| Crystal | Space group | Method | Shear modulus [GPa] | Modulus of elasticity in tension [GPa] | ν | D_calc [g cm⁻³] | Bulk modulus [GPa] | Universal elastic anisotropy index |
|---|---|---|---|---|---|---|---|---|
| Ta4CoGe | P4/mcc | DFT (r2SCAN) | 130 | 327 | 0.25 | 14.7 | 222 | 0.01 |